Calculated properties

## TbCuGa (Pnma)
GGA-PBE results
bulk modulus: 79 GPa

## CoFeO2(OH)2 (Pmc21)
r2SCAN+U+rVV10 results
magnetic moment: 0.00 μB/atom